DFT results

V$_2$CaO$_6$ (C2/m), electrons as charge carriers
functional: HSE06 + spin-orbit coupling
remark: The electrons are so heavy that they may hop rather than move in bands, which the calculation assumes
thermoelectric power (TEP) at 300 K with doping of 1e+18 per cubic centimetre: -817 μV K⁻¹
thermoelectric power (TEP) at 300 K with doping of 1e+19 per cubic centimetre: -619 μV K⁻¹
thermoelectric power (TEP) at 300 K with doping of 1e+20 per cubic centimetre: -422 μV K⁻¹
thermoelectric power (TEP) at 300 K with doping of 1e+21 per cubic centimetre: -231 μV K⁻¹

BiAs$_3$S$_6$ (P2$_1$/m), electrons as charge carriers
functional: HSE06 + spin-orbit coupling
thermoelectric power (TEP) at 300 K with doping of 1e+18 per cubic centimetre: -494 μV K⁻¹
thermoelectric power (TEP) at 300 K with doping of 1e+19 per cubic centimetre: -298 μV K⁻¹
thermoelectric power (TEP) at 300 K with doping of 1e+20 per cubic centimetre: -115 μV K⁻¹
thermoelectric power (TEP) at 300 K with doping of 1e+21 per cubic centimetre: -34 μV K⁻¹

MgSc2O4 (Fd-3m), holes
functional: r2SCAN + spin-orbit coupling
thermoelectric power (TEP) at 300 K with doping of 1e+18 per cubic centimetre: 739 μV K⁻¹
thermoelectric power (TEP) at 300 K with doping of 1e+19 per cubic centimetre: 541 μV K⁻¹
thermoelectric power (TEP) at 300 K with doping of 1e+20 per cubic centimetre: 346 μV K⁻¹
thermoelectric power (TEP) at 300 K with doping of 1e+21 per cubic centimetre: 169 μV K⁻¹

CaTe$_2$ (I4/mcm), positive charge carriers (holes)
functional: HSE06 + spin-orbit coupling
thermoelectric power (TEP) at 300 K with doping of 1e+18 per cubic centimetre: 374 μV K⁻¹
thermoelectric power (TEP) at 300 K with doping of 1e+19 per cubic centimetre: 186 μV K⁻¹
thermoelectric power (TEP) at 300 K with doping of 1e+20 per cubic centimetre: 57 μV K⁻¹

AgCN4H4 (P-1), holes
functional: HSE06 + spin-orbit coupling
thermoelectric power (TEP) at 300 K with doping of 1e+18 per cubic centimetre: 590 μV K⁻¹
thermoelectric power (TEP) at 300 K with doping of 1e+19 per cubic centimetre: 392 μV K⁻¹
thermoelectric power (TEP) at 300 K with doping of 1e+20 per cubic centimetre: 199 μV K⁻¹
thermoelectric power (TEP) at 300 K with doping of 1e+21 per cubic centimetre: 53 μV K⁻¹

La2ZnPtO6 (P21/c), holes
functional: HSE06 + spin-orbit coupling
thermoelectric power (TEP) at 300 K with doping of 1e+18 per cubic centimetre: 586 μV K⁻¹
thermoelectric power (TEP) at 300 K with doping of 1e+19 per cubic centimetre: 389 μV K⁻¹
thermoelectric power (TEP) at 300 K with doping of 1e+20 per cubic centimetre: 201 μV K⁻¹
thermoelectric power (TEP) at 300 K with doping of 1e+21 per cubic centimetre: 66 μV K⁻¹

Y$_2$SrO$_4$ (Fd$\bar{3}$m), positive charge carriers (holes)
functional: HSE06 + spin-orbit coupling
thermoelectric power (TEP) at 300 K with doping of 1e+18 per cubic centimetre: 724 μV K⁻¹
thermoelectric power (TEP) at 300 K with doping of 1e+19 per cubic centimetre: 526 μV K⁻¹
thermoelectric power (TEP) at 300 K with doping of 1e+20 per cubic centimetre: 330 μV K⁻¹
thermoelectric power (TEP) at 300 K with doping of 1e+21 per cubic centimetre: 148 μV K⁻¹

half-Heusler SnAuTm, electrons as charge carriers
functional: r2SCAN + spin-orbit coupling
remark: The undoped crystal's own electrons and holes change the coefficient by 10 μV/K or more up to 10²⁰ per cm³ at 300 K, up to 10²⁰ at 600 K and up to 10²⁰ at 900 K, and the second set's often at heavier doping and lower temperature too. Those values hang on the overlap, and on giving electrons and holes the same relaxation time. r2SCAN can close a real gap. In the DFT code and without spin-orbit coupling, HSE06 gives these bands a gap of 0.19 eV
thermoelectric power (TEP) at 300 K with doping of 1e+18 per cubic centimetre: -37 μV K⁻¹
thermoelectric power (TEP) at 300 K with doping of 1e+19 per cubic centimetre: -45 μV K⁻¹
thermoelectric power (TEP) at 300 K with doping of 1e+20 per cubic centimetre: -88 μV K⁻¹
thermoelectric power (TEP) at 300 K with doping of 1e+21 per cubic centimetre: -35 μV K⁻¹

ZnLaPO (P4/nmm), electrons as charge carriers
functional: HSE06 + spin-orbit coupling
thermoelectric power (TEP) at 300 K with doping of 1e+18 per cubic centimetre: -348 μV K⁻¹
thermoelectric power (TEP) at 300 K with doping of 1e+19 per cubic centimetre: -164 μV K⁻¹
thermoelectric power (TEP) at 300 K with doping of 1e+20 per cubic centimetre: -48 μV K⁻¹

TiCuNaS$_3$ (Pnma), positive charge carriers (holes)
functional: HSE06 + spin-orbit coupling
thermoelectric power (TEP) at 300 K with doping of 1e+18 per cubic centimetre: 562 μV K⁻¹
thermoelectric power (TEP) at 300 K with doping of 1e+19 per cubic centimetre: 364 μV K⁻¹
thermoelectric power (TEP) at 300 K with doping of 1e+20 per cubic centimetre: 173 μV K⁻¹
thermoelectric power (TEP) at 300 K with doping of 1e+21 per cubic centimetre: 22 μV K⁻¹

F6 In1 Sc1 (R-3), hole-type charge carriers
functional: r2SCAN + spin-orbit coupling
remark: The holes are so heavy that they may hop rather than move in bands, which the calculation assumes
thermoelectric power (TEP) at 300 K with doping of 1e+18 per cubic centimetre: 831 μV K⁻¹
thermoelectric power (TEP) at 300 K with doping of 1e+19 per cubic centimetre: 633 μV K⁻¹
thermoelectric power (TEP) at 300 K with doping of 1e+20 per cubic centimetre: 435 μV K⁻¹
thermoelectric power (TEP) at 300 K with doping of 1e+21 per cubic centimetre: 240 μV K⁻¹

SnZn$_2$SiN$_4$ (Pmn2$_1$), positive charge carriers (holes)
functional: HSE06 + spin-orbit coupling
thermoelectric power (TEP) at 300 K with doping of 1e+18 per cubic centimetre: 610 μV K⁻¹
thermoelectric power (TEP) at 300 K with doping of 1e+19 per cubic centimetre: 413 μV K⁻¹
thermoelectric power (TEP) at 300 K with doping of 1e+20 per cubic centimetre: 224 μV K⁻¹
thermoelectric power (TEP) at 300 K with doping of 1e+21 per cubic centimetre: 72 μV K⁻¹

ZnBaOS (Cmcm), positive charge carriers (holes)
functional: HSE06 + spin-orbit coupling
thermoelectric power (TEP) at 300 K with doping of 1e+18 per cubic centimetre: 489 μV K⁻¹
thermoelectric power (TEP) at 300 K with doping of 1e+19 per cubic centimetre: 294 μV K⁻¹
thermoelectric power (TEP) at 300 K with doping of 1e+20 per cubic centimetre: 122 μV K⁻¹
thermoelectric power (TEP) at 300 K with doping of 1e+21 per cubic centimetre: 34 μV K⁻¹

VCdNaO$_4$ (Cmcm), electrons as charge carriers
functional: HSE06 + spin-orbit coupling
thermoelectric power (TEP) at 300 K with doping of 1e+18 per cubic centimetre: -653 μV K⁻¹
thermoelectric power (TEP) at 300 K with doping of 1e+19 per cubic centimetre: -456 μV K⁻¹
thermoelectric power (TEP) at 300 K with doping of 1e+20 per cubic centimetre: -265 μV K⁻¹
thermoelectric power (TEP) at 300 K with doping of 1e+21 per cubic centimetre: -125 μV K⁻¹

MgCd3Se4 (P-43m), holes
functional: HSE06 + spin-orbit coupling
thermoelectric power (TEP) at 300 K with doping of 1e+18 per cubic centimetre: 529 μV K⁻¹
thermoelectric power (TEP) at 300 K with doping of 1e+19 per cubic centimetre: 333 μV K⁻¹
thermoelectric power (TEP) at 300 K with doping of 1e+20 per cubic centimetre: 154 μV K⁻¹
thermoelectric power (TEP) at 300 K with doping of 1e+21 per cubic centimetre: 50 μV K⁻¹

GaIrRuTi (F$\bar{4}$3m), electrons as charge carriers
functional: HSE06 + spin-orbit coupling
thermoelectric power (TEP) at 300 K with doping of 1e+18 per cubic centimetre: -683 μV K⁻¹
thermoelectric power (TEP) at 300 K with doping of 1e+19 per cubic centimetre: -485 μV K⁻¹
thermoelectric power (TEP) at 300 K with doping of 1e+20 per cubic centimetre: -288 μV K⁻¹
thermoelectric power (TEP) at 300 K with doping of 1e+21 per cubic centimetre: -102 μV K⁻¹

RhSeF (P3m1), positive charge carriers (holes)
functional: r2SCAN + spin-orbit coupling
remark: The undoped crystal's own electrons and holes change the coefficient by 10 μV/K or more up to 10¹⁸ per cm³ at 900 K, and the second set's often at heavier doping and lower temperature too. Those values hang on the gap, and on giving electrons and holes the same relaxation time. r2SCAN usually makes a gap too narrow. HSE06 gives these bands a gap of 1.67 eV
thermoelectric power (TEP) at 300 K with doping of 1e+18 per cubic centimetre: 488 μV K⁻¹
thermoelectric power (TEP) at 300 K with doping of 1e+19 per cubic centimetre: 293 μV K⁻¹
thermoelectric power (TEP) at 300 K with doping of 1e+20 per cubic centimetre: 120 μV K⁻¹
thermoelectric power (TEP) at 300 K with doping of 1e+21 per cubic centimetre: 35 μV K⁻¹

LaCO (C2/m), positive charge carriers (holes)
functional: r2SCAN + spin-orbit coupling
thermoelectric power (TEP) at 300 K with doping of 1e+18 per cubic centimetre: 666 μV K⁻¹
thermoelectric power (TEP) at 300 K with doping of 1e+19 per cubic centimetre: 468 μV K⁻¹
thermoelectric power (TEP) at 300 K with doping of 1e+20 per cubic centimetre: 272 μV K⁻¹
thermoelectric power (TEP) at 300 K with doping of 1e+21 per cubic centimetre: 102 μV K⁻¹

PbPt$_5$Si (P4/mmm), positive charge carriers (holes)
functional: r2SCAN + spin-orbit coupling
remark: The undoped crystal's own electrons and holes change the coefficient by 10 μV/K or more up to 10²¹ per cm³ at 300 K, up to 10²¹ at 600 K and up to 10²¹ at 900 K, and the second set's often at heavier doping and lower temperature too. Those values, of which some even have their sign reversed, hang on the overlap, and on giving electrons and holes the same relaxation time. HSE06 gives these bands no gap
thermoelectric power (TEP) at 300 K with doping of 1e+18 per cubic centimetre: -5 μV K⁻¹
thermoelectric power (TEP) at 300 K with doping of 1e+19 per cubic centimetre: -5 μV K⁻¹
thermoelectric power (TEP) at 300 K with doping of 1e+20 per cubic centimetre: -5 μV K⁻¹
thermoelectric power (TEP) at 300 K with doping of 1e+21 per cubic centimetre: -2 μV K⁻¹

rhombohedral As, positive charge carriers (holes)
functional: r2SCAN + spin-orbit coupling
remark: The undoped crystal's own electrons and holes change the coefficient by 10 μV/K or more up to 10²⁰ per cm³ at 300 K, up to 10²¹ at 600 K and up to 10²¹ at 900 K, and the second set's often at heavier doping and lower temperature too. Those values hang on the overlap, and on giving electrons and holes the same relaxation time. r2SCAN can close a real gap. HSE06 gives these bands no gap
thermoelectric power (TEP) at 300 K with doping of 1e+18 per cubic centimetre: 12 μV K⁻¹
thermoelectric power (TEP) at 300 K with doping of 1e+19 per cubic centimetre: 12 μV K⁻¹
thermoelectric power (TEP) at 300 K with doping of 1e+20 per cubic centimetre: 12 μV K⁻¹
thermoelectric power (TEP) at 300 K with doping of 1e+21 per cubic centimetre: 10 μV K⁻¹

WSe$_2$ (P$\bar{6}$m2), positive charge carriers (holes)
functional: r2SCAN + spin-orbit coupling
remark: The undoped crystal's own electrons and holes change the coefficient by 10 μV/K or more up to 10¹⁸ per cm³ at 900 K, and the second set's often at heavier doping and lower temperature too. Those values hang on the gap, and on giving electrons and holes the same relaxation time. r2SCAN usually makes a gap too narrow. HSE06 gives these bands a gap of 1.46 eV
thermoelectric power (TEP) at 300 K with doping of 1e+18 per cubic centimetre: 515 μV K⁻¹
thermoelectric power (TEP) at 300 K with doping of 1e+19 per cubic centimetre: 322 μV K⁻¹
thermoelectric power (TEP) at 300 K with doping of 1e+20 per cubic centimetre: 157 μV K⁻¹
thermoelectric power (TEP) at 300 K with doping of 1e+21 per cubic centimetre: 40 μV K⁻¹

BeY$_2$O$_4$ (Pnma), positive charge carriers (holes)
functional: HSE06 + spin-orbit coupling
thermoelectric power (TEP) at 300 K with doping of 1e+18 per cubic centimetre: 636 μV K⁻¹
thermoelectric power (TEP) at 300 K with doping of 1e+19 per cubic centimetre: 439 μV K⁻¹
thermoelectric power (TEP) at 300 K with doping of 1e+20 per cubic centimetre: 248 μV K⁻¹
thermoelectric power (TEP) at 300 K with doping of 1e+21 per cubic centimetre: 107 μV K⁻¹

skutterudite IrAs$_3$, electrons as charge carriers
functional: r2SCAN + spin-orbit coupling
remark: The undoped crystal's own electrons and holes change the coefficient by 10 μV/K or more up to 10¹⁹ per cm³ at 600 K and up to 10¹⁹ at 900 K, and the second set's often at heavier doping and lower temperature too. Those values, of which some even have their sign reversed, hang on the gap, and on giving electrons and holes the same relaxation time. r2SCAN usually makes a gap too narrow. HSE06 gives these bands a gap of 0.78 eV
thermoelectric power (TEP) at 300 K with doping of 1e+18 per cubic centimetre: -625 μV K⁻¹
thermoelectric power (TEP) at 300 K with doping of 1e+19 per cubic centimetre: -429 μV K⁻¹
thermoelectric power (TEP) at 300 K with doping of 1e+20 per cubic centimetre: -247 μV K⁻¹
thermoelectric power (TEP) at 300 K with doping of 1e+21 per cubic centimetre: -92 μV K⁻¹

Ti$_2$GeO$_6$ (Ibam), positive charge carriers (holes)
functional: HSE06 + spin-orbit coupling
remark: The holes are so heavy that they may hop rather than move in bands, which the calculation assumes
thermoelectric power (TEP) at 300 K with doping of 1e+18 per cubic centimetre: 731 μV K⁻¹
thermoelectric power (TEP) at 300 K with doping of 1e+19 per cubic centimetre: 533 μV K⁻¹
thermoelectric power (TEP) at 300 K with doping of 1e+20 per cubic centimetre: 336 μV K⁻¹
thermoelectric power (TEP) at 300 K with doping of 1e+21 per cubic centimetre: 154 μV K⁻¹

MgZn3F8 (Cm), electrons
functional: r2SCAN + spin-orbit coupling
thermoelectric power (TEP) at 300 K with doping of 1e+18 per cubic centimetre: -411 μV K⁻¹
thermoelectric power (TEP) at 300 K with doping of 1e+19 per cubic centimetre: -220 μV K⁻¹
thermoelectric power (TEP) at 300 K with doping of 1e+20 per cubic centimetre: -72 μV K⁻¹

SrTa2O6 (P-31m), electrons
functional: r2SCAN + spin-orbit coupling
thermoelectric power (TEP) at 300 K with doping of 1e+18 per cubic centimetre: -678 μV K⁻¹
thermoelectric power (TEP) at 300 K with doping of 1e+19 per cubic centimetre: -480 μV K⁻¹
thermoelectric power (TEP) at 300 K with doping of 1e+20 per cubic centimetre: -287 μV K⁻¹
thermoelectric power (TEP) at 300 K with doping of 1e+21 per cubic centimetre: -128 μV K⁻¹

C8H5N4NaO4 (P-1), electrons
functional: r2SCAN + spin-orbit coupling
remark: The electrons are so heavy that they may hop rather than move in bands, which the calculation assumes
thermoelectric power (TEP) at 300 K with doping of 1e+18 per cubic centimetre: -676 μV K⁻¹
thermoelectric power (TEP) at 300 K with doping of 1e+19 per cubic centimetre: -478 μV K⁻¹
thermoelectric power (TEP) at 300 K with doping of 1e+20 per cubic centimetre: -281 μV K⁻¹
thermoelectric power (TEP) at 300 K with doping of 1e+21 per cubic centimetre: -95 μV K⁻¹

La3Zn2Sb3O14 (R-3m), holes
functional: HSE06 + spin-orbit coupling
thermoelectric power (TEP) at 300 K with doping of 1e+18 per cubic centimetre: 615 μV K⁻¹
thermoelectric power (TEP) at 300 K with doping of 1e+19 per cubic centimetre: 417 μV K⁻¹
thermoelectric power (TEP) at 300 K with doping of 1e+20 per cubic centimetre: 228 μV K⁻¹
thermoelectric power (TEP) at 300 K with doping of 1e+21 per cubic centimetre: 82 μV K⁻¹

AlKP$_4$O$_{12}$ (C2/m), positive charge carriers (holes)
functional: HSE06 + spin-orbit coupling
remark: The holes are so heavy that they may hop rather than move in bands, which the calculation assumes
thermoelectric power (TEP) at 300 K with doping of 1e+18 per cubic centimetre: 693 μV K⁻¹
thermoelectric power (TEP) at 300 K with doping of 1e+19 per cubic centimetre: 494 μV K⁻¹
thermoelectric power (TEP) at 300 K with doping of 1e+20 per cubic centimetre: 296 μV K⁻¹
thermoelectric power (TEP) at 300 K with doping of 1e+21 per cubic centimetre: 100 μV K⁻¹

BiInAl2S6 (C2/c), electrons
functional: HSE06 + spin-orbit coupling
thermoelectric power (TEP) at 300 K with doping of 1e+18 per cubic centimetre: -536 μV K⁻¹
thermoelectric power (TEP) at 300 K with doping of 1e+19 per cubic centimetre: -340 μV K⁻¹
thermoelectric power (TEP) at 300 K with doping of 1e+20 per cubic centimetre: -158 μV K⁻¹
thermoelectric power (TEP) at 300 K with doping of 1e+21 per cubic centimetre: -40 μV K⁻¹

Cd$_4$HgS$_5$ (R3m), electrons as charge carriers
functional: HSE06 + spin-orbit coupling
thermoelectric power (TEP) at 300 K with doping of 1e+18 per cubic centimetre: -253 μV K⁻¹
thermoelectric power (TEP) at 300 K with doping of 1e+19 per cubic centimetre: -94 μV K⁻¹
thermoelectric power (TEP) at 300 K with doping of 1e+20 per cubic centimetre: -24 μV K⁻¹

Sr$_3$TeS$_2$ (P$\bar{3}$m1), positive charge carriers (holes)
functional: r2SCAN + spin-orbit coupling
thermoelectric power (TEP) at 300 K with doping of 1e+18 per cubic centimetre: 466 μV K⁻¹
thermoelectric power (TEP) at 300 K with doping of 1e+19 per cubic centimetre: 272 μV K⁻¹
thermoelectric power (TEP) at 300 K with doping of 1e+20 per cubic centimetre: 104 μV K⁻¹
thermoelectric power (TEP) at 300 K with doping of 1e+21 per cubic centimetre: 21 μV K⁻¹